Computed values

## rhombohedral perovskite BiAlO3, neutral O-site vacancy, 40-atom supercell, elemental reference states
MACE-MPA-0 (machine-learned potential) results
defect formation energy: 5.06 eV

## tetragonal LiSbTe2 (space group P-421m)
DFT (PBEsol) results
energy of formation: -0.39 eV/atom